Calculated properties

PET-MAD-S 1.6 (machine-learned potential) gives In2BiSe (#12) a K_0 of 57 GPa.
MACE-MPA-0 (machine-learned potential) gives the (110) surface of Ti4TaAl5 (#123) (4.0 Å thick) a surface energy σ of 1.63 J m-2.
r2SCAN+D3(BJ) predicts that V_I× in CrI3 (#162) (24-site supercell) has a total magnetic moment per cell of 19 μ_B and a largest local spin magnetic moment μ_spin of 3.496 μ_B.
DFT (r2SCAN) predicts that the (100) surface of CoMnS3 (#11) (17.0 Å thick) has a net spin moment of 0.80 Bohr magnetons per atom.
AM05 gives Hf3Ir5B2 (#127) a D(E) averaged from about 0.4 eV below to about 0.4 eV above E_F of 0.317 states/eV per atom.
hybrid DFT (HSE06) gives the (001) surface of TiNiP (#62) (6.9 Å thick) (remark: doubtful: the cells may be in different spin or electronic states, so their differences needn't come from the stated change) a work function φ of 3.63 eV.
DFT (PBEsol) predicts that cobalt-site sodium in L12-ordered CoPt$_3$ (1 out of 8) has a D(E) averaged from about 0.4 eV below to about 0.4 eV above E_F of 1.246 states/eV per atom, a spin polarization around the Fermi energy of -41.02 %, a total magnetic moment per cell of 19.49 μ_B and a largest local spin magnetic moment μ_spin of 2.015 μ_B.
DFT-LDA gives Ni_Ga in beta-GaSe (1 in every 16 substituted) (remark: doubtful: it includes the strain energy of another functional's geometry) a substitutional energy of 1.97 eV.
DD-r2SCANH gives Co_Ge in GeS2 (#137) (1 in every 8 substituted) (remark: doubtful: the moment doesn't fit the electron count, so bands are partly filled on this k-mesh) a calculated maximum bandgap in the neighbourhood of the Fermi energy of 0.650 eV, a calculated occupied-unoccupied gap of 0.000 eV, a total magnetic moment per cell of 2.5 μ_B and a largest local spin magnetic moment μ_spin of 2.253 μ_B. In the lab, undoped GeS2 (phase not stated) shows a band gap of 3.4 eV.
HISS gives Pb2CdSeTe2 (C2/m) a calculated VBM–CBM gap of 0.83 eV.
DFT (PBEsol) gives the (110) surface of RhPt4Al5 (P4/m) (14.3 Å film) a surface energy σ of 1.85 J m-2.
DFT (PBEsol) predicts that S_O (4-fold site) in GdO2 (#12) (1 in every 16 substituted) has a calculated maximum bandgap in the neighbourhood of the Fermi energy of 2.417 eV and a calculated occupied-unoccupied gap of 2.417 eV.
hybrid DFT (HSE06) predicts that the (110) surface of double perovskite Ba2YOsO6 (5.9 Å thick) (remark: not the ground state) has a calculated VBM–CBM gap of 1.36 eV.
hybrid DFT (HSE06) predicts that Se_O (site 3 of 5) in triclinic CaGe2O5 (x_Se = 10%) has a lattice parameter along the a axis of 5.503 Å, a b-axis lattice constant of 5.772 Å, a lattice parameter c of 7.002 Å, a mean dopant–neighbour distance over the 2 closest atoms of 2.381 Å and a lattice volume change on a per-atom basis of 8.672 %.
DFT (r2SCAN) predicts that Mo substituting for W (site 2 of 2) in Ta2W3C5 (Cm) (1 in 9) has a substitutional energy of 0.00 eV.
DFT (r2SCAN) predicts that a neutral Ge vacancy (site 3 of 4) in Sn3Ge4C (P3m1) (32-atom cell, from the pure elements) has a defect formation enthalpy ΔH_f of 1.40 eV.
PBEsol+DMFT predicts that Mg2CuAs2O8 (#2) has a maximum dynamically screened moment of a d shell in the paramagnetic state of 0.863 μ_B and a largest instantaneous d-shell moment m_inst of 0.941 μ_B.
DFT (r2SCAN) predicts that ZrNbAlC (#164) has a lattice parameter along the a axis of 3.217 Å, a lattice parameter c of 14.23 Å, a ρ of 5.813 g/cm³, an average nearest-neighbor distance of 2.403 Å and a min. internuclear distance of 2.207 Å.
hybrid DFT (HSE06) predicts that Mo_W in W2Cr2CN3 (#187) (x_Mo = 12.5%) has a D(E) averaged from about 0.4 eV below to about 0.4 eV above E_F of 0.410 states/eV per atom.
hybrid DFT (HSE06) predicts that In substituting for Ti in a sheet of TiPtSe4 (1 in 6) has a calculated maximum bandgap in the neighbourhood of the Fermi energy of 1.019 eV and a calculated occupied-unoccupied gap of 0.000 eV.
rVV10 gives Se_Si in 1T-SiTe2 (x_Se = 5.56%) (remark: doubtful: the k-mesh, or the interpolation on it, may be too coarse) a D(E) averaged from about 0.4 eV below to about 0.4 eV above E_F of 0.516 states/eV per atom.
DFT (PBEsol) predicts that In_As× (site 1 of 3) in In5Al2PAs6 (#119) (supercell size: 28 atoms, reference: pure elements) has a defect formation enthalpy ΔH_f of 2.53 eV.
optB88-vdW gives Fe5Co3Pt8 (#6) a D(E) averaged from about 0.4 eV below to about 0.4 eV above E_F of 0.888 states/eV per atom, a spin polarization around the Fermi energy of -51.02 % and a largest local spin magnetic moment μ_spin of 3.055 μ_B.
HSEsol gives W_Ta (site 1 of 2) in TaIr (#51) (1 in every 12 substituted) a D(E) averaged from about 0.4 eV below to about 0.4 eV above E_F of 0.553 states/eV per atom.